Computed values

## clean TiC(100), ordered monolayer of the thiol C6H6S (R-SH → RS* + ½ H2, R = phenyl), 3.06 molecules per nm², 2 per cell
rev-vdW-DF2 results
mean count of surface attachment bonds: 3 per molecule
avg. bond length, adsorbate S to substrate C: 1.83 Å
avg. bond length, adsorbate S to substrate Ti: 2.54 Å